Simulation summary

CuFeHf2O6 (copper iron hafnium oxide) (#146), neutral Hf interstitial, 40-atom cell | DFT (PBE) | largest shift of a host atom: 3.200 Å